{"formula": "Mg3Zn2O5", "sg": "C2/m", "xc": "r2SCAN+D3(BJ)-ATM", "formation energy per atom [eV/atom]": -2.44}